DFT results

bare Ru(0001), (cyclopentadienyl)tris(dimethylamido)hafnium adsorbed on a full inhibitor layer of pyridine (bound by pyridine → pyridine*; 2.5 per nm²), 1.57 nm² cell, gas at 10 Pa by transition-state theory on r2SCAN+rVV10 (remark: not checked against measurements; with estimated vibrations) → log10 of the equilibrium fractional coverage of the molecular (non-dissociated) precursor state at 250 °C, ignoring its reactions -6.5